{"formula": "Y4C2Te", "sg": "Cmcm", "xc": "r2SCAN", "mean Bader effective charge Q_B of Y [e]": 1.60, "mean Bader effective charge Q_B of C [e]": -2.35, "mean Bader effective charge Q_B of Te [e]": -1.59}